Simulation summary

Compound	System	Functional	Remark	Average length of the bonds undergoing the stretching vibration [Å]
amorphous HfO2 with 6.7 OH/nm²	band of the O-H stretch of OH bonded to two Hf (the 3rd highest in wavenumber of 3 such; one mode per cell), in-plane cell area of 1.2 nm²	DFT-PBEsol	one small patch, and a learned potential made the glass	0.977